[r²SCAN] Pb3(CO3)2F2 (space group C2, No. 5): r2SCAN electronic dielectric constant = 3.95